Computed values

elementary step Al(CH3)2ClF* → Al(CH3)ClF* + CH3* on RhAl(110) with mixed Al/Rh termination / rev-vdW-DF2 (remark: this method missed its lab check; an earlier saddle may be higher) / activation barrier relative to the adsorbed reactant 0.17 eV
transition state of the gas-phase ligand metathesis of TaCl5 with Al(C2H5)3 yielding Ta(C2H5)Cl4 and Al(C2H5)2Cl, elementary reaction 2 of 2 in the spin-singlet route / ωB97X-D3(BJ) / r_Ta–Cl (bond cleaved in the reaction) 2.70 angstrom / Ta-Cl Mayer bond order (bond broken by the reaction) 0.41 / r_Al–C (bond cleaved in the reaction) 2.86 angstrom / Al-C Mayer bond order (bond broken by the reaction) 0.11 / separation of the tantalum and carbon atoms between which the reaction forms a bond 2.21 angstrom / Mayer bond order of the Ta–C bond formed in the reaction 0.97
gas-phase dissociative electron attachment e⁻ + GaMe2(OCH2CF3) → GaMe(OCH2CF3) + CH3⁻ / B2GP-PLYP-D3(BJ)//ωB97X-D3(BJ) (remark: not checked against measurements) / thermochemical threshold at 0 K 3.23 eV
gas-phase dissociation GaMe2(OiPr)⁺ → GaMe2 + OiPr⁺ (rearranged) / ωB97M-V//ωB97X-D3(BJ) (remark: not checked against measurements) / 0 K dissociation energy 1.07 eV
cobalt metal (P6_3/mmc), (0001) cleavage through a layer of interstitial H, H areal density 4.78 nm⁻², i.e. 1 per 4 in-plane primitive cells, uncharged cell, interlayer spacing 1.98 Å at the cut / r2SCAN+rVV10 on rescaled PBEsol geometries (remark: not checked against measurements) / change in the work of rigid separation from the pure host value, per hydrogen atom -0.68 eV / critical cleavage stress σc for rigid separation, estimated at the PBEsol peak-stress opening 34.5 GPa / relative shift of the maximum traction from the pure-crystal value, estimated at the opening of maximum traction in PBEsol -6.3 %
polar orthorhombic Hf0.5Zr0.5O2 (space group 29) with cation-site Al at 6.25% and compensating O vacancies on 1.56% of the O sublattice, 0% biaxially strained (111) film, disorder represented by a single Hf15Zr15Al2O63 SQS, concerted polarization flip via Pbcm as the oxygens pass between cations from one side of their plane to the other / r2SCAN+rVV10 / mean anion displacement relative to the cations 0.759 angstrom / effective charge of an anion over its travel -2.02 e
gas-phase ion-pair formation e⁻ + In(allyl)Me2 → InMe2⁺ + allyl⁻ + e⁻ / PBE0-D3(BJ)//ωB97X-D3(BJ) (remark: not checked against measurements) / thermochemical threshold at 0 K 7.36 eV
gaseous InH3(OMe2), name: (dimethyl ether)trihydridoindium / ωB97X-D3(BJ) / zero-point energy 2.731 eV
bare Cu(111), reaction Hf(NEtMe)4 → Hf(NEtMe)3* + NEtMe* (Hf(NEtMe)4 = tetrakis(ethylmethylamido)hafnium), 1.48 nm² cell / optB88-vdW//r2SCAN+rVV10 (remark: not checked against measurements) / reaction energy to the adsorbed products relative to the separated reactants (annealed surface) -1.73 eV
Sn in place of one Ni atom 1.7 Å below the Ni/Si-terminated NiSi(111) surface, axes b < a < c, Sn relaxes off the site / RPBE on rescaled rev-vdW-DF2 geometries (remark: the same calculation in rev-vdW-DF2 missed its lab check on pure metals; metastable, as the impurity lies over 1 eV lower away from the site) / substitution energy (Sn taken from solid α-Sn, Ni returned to ferromagnetic solid Ni) 2.73 eV
iridium (Fm-3m), unsupported 2.32-nm-thick nanosheet with (110) faces, made, thickness 17 ML, temperature 300 K, current direction [001] / r²SCAN (remark: not checked against measurements) / Sharvin conductance per width GSh/W at a Fermi-level offset of -0.2 eV 34.5 G₀/nm / Sharvin conductance per width GSh/W at a Fermi-level offset of -0.1 eV 36.5 G₀/nm / Sharvin conductance per width GSh/W at a Fermi-level offset of +0.1 eV 38.6 G₀/nm / Sharvin conductance per width GSh/W at a Fermi-level offset of +0.2 eV 40.8 G₀/nm
gaseous tetraisopropoxozirconium (Zr(OiPr)4), C atom (bonded to H, O and 2 C; one of 4 alike), gas phase, single molecule / HSE06 ΔSCF on r2SCAN+rVV10 geometries (remark: its lab check passed, but lacked some of these elements) / vacuum-referenced C 1s core-level binding energy calibrated against one experimental peak 291.79 eV / C 1s CLS relative to C coordinated to 4 H in an isolated CH4 molecule 0.95 eV
dissociation of adsorbed SiSiSi into adsorbed Si2 and Si on Rh(211) / rev-vdW-DF2 (remark: not checked against measurements; an adsorbate's atoms are at most weakly bonded to each other) / ΔE_rxn (species adsorbed separately) -0.26 eV
germanium-I, B-H pair (B_Ge–H_i), at the measured lattice, charge 0, C3v symmetry, local vibrational mode: the highest of 4, mainly a stretch of B-H / r²SCAN (remark: rough, as the stretch pulls hard on its neighbours) / Δω_harm (H→D at the defect) -530.8 cm⁻¹ / harmonic isotopic frequency ratio ω_H/ωD (D substituted for the H atom of the defect) 1.390 / harmonic vibrational frequency shift on substituting ¹⁰B for the defect's ¹¹B 2.9 cm⁻¹
Cu interstitial in a-Ru37Ta37N26, starting positions at the largest voids, after relaxation, mean over sites / RPBE on r2SCAN geometries (remark: the same calculation in r2SCAN missed its lab check; a learned potential made the glass; single hops understate the barrier to diffusion) / lowest single-hop migration barrier 1.07 eV / transition-state solution energy for the easiest hop, relative to bulk copper 2.24 eV
an N vacancy near the interface of SiO2 on Si3N4, 6.2 Å into the amorphous Si3N4 from interface 2, at a site bonded to 3 Si, Fermi level at the VBM of amorphous Si3N4, against N2 molecules / HSE (remark: one site in one model; not converged with the cell's size; not checked against measurements) / defect formation energy in charge state -4 17.66 eV
gaseous pyridine, C atom (bonded to H, N and C; one of 2 alike), gas phase, single molecule / HSE06 ΔSCF on r2SCAN+rVV10 geometries / vacuum-referenced C 1s core-level binding energy calibrated against one experimental peak 291.40 eV / C 1s CLS relative to C coordinated to 4 H in an isolated CH4 molecule 0.56 eV
alpha-gallium mononitride, gallium–nitrogen divacancy (V_Ga–V_N), charge -1, spin 1/2, about C1 symmetry, nucleus: N with 4 Ga at 1.94 to 1.96 Å, 2.97 Å from the atom with the most spin / HSE / a_iso(¹⁴N) 4.46 MHz / b(¹⁴N) in A∥ = a + 2b 2.03 MHz / quadrupolar coupling constant CQ for nitrogen-14 0.05 MHz / atomic spin population (Voronoi partitioning) 0.035 electrons / s-projected spin magnetization within the atom's PAW sphere 0.002 electrons / p-orbital spin population in the atom's PAW sphere 0.026 electrons
single titanium atom substituted into the ruthenium lattice 4.2 Å beneath the (0001) face / r2SCAN+rVV10 on rescaled rev-vdW-DF2 geometries (remark: the same calculation in rev-vdW-DF2 missed its lab check on pure metals) / substitutional formation energy E_form (Ti supplied by solid titanium, Ru removed to solid ruthenium) -1.03 eV
a parallel bilayer of GaSe in AbbA BccB stacking, sites lettered from the bottom, anions in capitals, doped by two symmetric gates, carriers at 300 K, atoms held fixed / LDA (remark: not checked against measurements) / fraction of holes in layer 1 from the bottom at p = 3×10¹³ cm⁻² 0.49 / fraction of holes in layer 2 from the bottom at p = 3×10¹³ cm⁻² 0.51 / fraction of holes in layer 1 from the bottom at p = 1×10¹³ cm⁻² 0.49 / fraction of holes in layer 2 from the bottom at p = 1×10¹³ cm⁻² 0.51 / fraction of holes in layer 1 from the bottom at p = 0.3×10¹³ cm⁻² 0.49 / fraction of holes in layer 2 from the bottom at p = 0.3×10¹³ cm⁻² 0.51
hafnium dioxide, recoil event initiated on the oxygen sublattice, monoclinic baddeleyite structure, axes a < b < c, β = 99°, bonded to 3 Hf, 192-atom cell at 0 K, kicked along [-1 -0.35 0.36], 68° from pointing at a bonded neighbour, on a line that passes 0.8 Å from the Hf atom 3.5 Å ahead, one trajectory after a recoil of 35.7 eV / r²SCAN (remark: not checked against measurements) / trajectory's peak potential energy above that of the defect-free crystal 24.52 eV
H-terminated Si(100)-(2×1), one H per dimer atom, etch step (*Si)2(*SiH)SiF + HF(g) + H2O(g) → (*Si)2SiF2 + *SiH2 + H2O(g) (HF breaking the Si-Si dimer bond, with H2O as the proton's relay), surface area of 1.18 nm² per cell / transition-state theory on HSE06-D3(BJ)//r2SCAN+rVV10 (remark: r2SCAN+rVV10 missed its lab check on barriers) / log10 of the rate constant (s⁻¹) from the adsorbed state at 25 °C -5.9 / log10 of the rate constant (s⁻¹) from the adsorbed state at 250 °C 1.4 / log10 of the rate constant (s⁻¹) from the adsorbed state at 600 °C 5.2
fluorinated monoclinic ZrO2(-111), with 18.0 F per nm², etch step *ZrF5 + HCl(g) → *ZrF5-Cl + H (on 1 O) (HCl splitting its H-Cl bond), simulation cell of 1.33 nm² / r2SCAN+rVV10 (remark: the surface is metastable, as it has a lower form) / Zr-Cl distance at the transition state (a bond that the reaction forms) 2.48 Å / scissile Cl–H bond length in the transition structure 1.78 angstrom
a-Al2O3 with a surface OH coverage of 7.2 per nm², reaction O-[C3H9Si]* + AlMe2(OiPr) → O-AlMe(OiPr)* + [C3H9Si]Me (AlMe2(OiPr) = isopropoxodimethylaluminium) at a full inhibitor layer of (dimethylamino)trimethylsilane (bound by SiMe3(NMe2) + H* → SiC3H9* + C2H7N; 2.7 per nm²), less one molecule per cell,, 1.11 nm² supercell, gas pressure 10 Pa / transition-state theory on optB88-vdW//r2SCAN+rVV10 (remark: not checked against measurements; a higher saddle may lie on the way; one patch of a glass that a learned potential made; the slab has a lower form; with estimated vibrations) / common logarithm of the net per-site reaction rate in s⁻¹ at 150 °C, competition from other reactions ignored -11.5 / common logarithm of the net per-site reaction rate in s⁻¹ at 250 °C, competition from other reactions ignored -6.8 / common logarithm of the net per-site reaction rate in s⁻¹ at 350 °C, competition from other reactions ignored -3.6
amorphous phase of In-Ga-Zn-O with 10:1:1 cation stoichiometry, In atom (bonded to 6 O at 2.08 to 2.40 Å), sample 2, generated by quenching, no defect introduced / r2SCAN with semicore states (remark: such values missed their lab check, which had only other elements; a learned potential made the glass; the sign means little, as η is near 1) / ¹¹⁵In quadrupolar coupling constant C_Q -289 MHz
elementary step Al(CH3)F2* → AlF2* + CH3* on NiAl(110) with mixed Al/Ni termination / harmonic transition-state theory on optB88-vdW//rev-vdW-DF2 (remark: the same calculation in rev-vdW-DF2 missed its lab check on barriers) / lg(k_fwd/s⁻¹) at 200 °C 3.4 / lg(k_fwd/s⁻¹) at 300 °C 5.1 / lg(k_fwd/s⁻¹) at 400 °C 6.2 / log10 of the reverse rate constant in s⁻¹ at 300 °C, per site at unit coverages 12.0 / log10 of the probability of reaction per surface impingement from the gas at 300 °C 0.0
Mg (P63/mmc), I3 (T2) stacking fault on (0001) / PBEsol on r2SCAN geometries (remark: not checked against measurements) / fault energy per unit area 41.2 mJ/m²
hydroxylated α-cristobalite SiO2(101) with 4.9 single silanols per nm², reaction O-Zr(C5H5)(NMe2)2* → O-Zr(C5H5)(NMeCH2)* + HNMe2 (hydrogen transfer between ligands; following O-H* + ZrCp(NMe2)3 → O-Zr(C5H5)(NMe2)2* + HNMe2; the grafted Zr is bonded to one O of the surface), A = 1.63 nm² per surface cell / rev-vdW-DF2//r2SCAN+rVV10 (remark: not checked against measurements) / ΔE_rxn (adsorbed products, before desorption) 0.65 eV
freestanding (110)-oriented tetragonal Hf0.5Zr0.5O2 (P42/nmc) thin film with a thickness of 6 cation layers, clean film at a biaxial strain of -3%, Hf planes alternating with Zr planes, indexed to a 3.6 × 3.6 × 5.2 Å bulk cell / one-shot HSE06 on r2SCAN+rVV10 orbitals and geometries (remark: not checked against measurements; it may have no barrier to the lower form; only metastable) / specific surface energy (mean of both faces, relative to the equally strained crystal) 1.58 J/m2 / energy with respect to strain-free monoclinic bulk (P21/c) 622.0 meV per cation
Cl on O's site in amorphous In-Ga-Zn oxide (In:Ga:Zn = 4:1:1), at an O site originally bonded to In at 2.11 Å, In at 2.11 Å, In at 2.11 Å / HSE (remark: a learned potential made the glass; not checked against measurements; one site in one model; may include the glass's own relaxation) / (+1/−1) charge transition level below the CBM -0.76 eV
clean (111) facet of Cu2O, ordered monolayer of the phosphonic acid C7H9O3P (R-PO(OH)2 → RPO3H* + H*, R = benzyl, H* on a surface anion), grafting density 3.23 molecules/nm², 1 per simulation cell / BEEF-vdW on rev-vdW-DF2 geometries (remark: not checked against measurements; a non-stoichiometric surface may be more stable; includes a rearrangement of the surface) / per-molecule reaction energy ΔEr (from the uncoated surface and gaseous reactant, ΔEr < 0 favorable) -2.13 eV
perovskite cell of 4 SrTiO3 units with co-substitution of 1 Ti by Y and 1 O by F, zero-stress geometry in P1, lowest-energy atomic arrangement found, axes chosen so that apc ≤ bpc ≤ cpc / LDA (remark: not checked against measurements) / a-axis lattice constant 3.900 angstrom / lattice parameter b 3.950 angstrom / lattice parameter c 4.002 angstrom / V_cell/Z 61.64 Å3 / average bond angle at the anions bridging octahedra 161.5 ° / maximum lattice angle deviation from 90° 0.5 °